DFT-r2SCAN predicts that Ir2Pt6BeSi3 (R3m) has a modulus of rigidity of 85 GPa and an elastic modulus (E) of 227 GPa.

r2SCAN+rVV10 gives InGe3Te (P63mc) an average volume per atom of 27.5 Å3/atom.

DFT-r2SCAN gives PdPt4S5 (P42/mmc) a K0 of 137 GPa.

DFT-r2SCAN predicts that the LuPb3 (221) surface (Pm-3m) has an electron work function of 3.75 eV.